Calculated properties

r²SCAN+rVV10 gives Cd2P2Se6 [R-3] (at 300 K) an a-axis phonon thermal conductivity κ$_{ph}$ of 1.7 W/(m K), a κ$_L$,b of 1.7 W/(m K) and a κ$_L$,c of 0.54 W/(m K).